Calculated properties

- (101)-oriented alpha-cristobalite SiO2 with 4.9 Q3 Si-OH surface sites per nm², band of the antisymmetric N-C stretch of CH3 bonded to N (2 modes per cell) at the reacting site after the step Hf-O-H* + Hf(NMe2)4 → Hf-O-Hf(NMe2)3* + HNMe2 (earlier: HfCl4 binds at O-H and loses Cl as HCl, then H2O replaces the grafted group's Cl with OH, releasing HCl (three times)), 1.6 nm² surface cell: rev-vdW-DF2 (remark: the product may have lower forms) mean internuclear distance r of the bonds taking part in the stretch 1.454 angstrom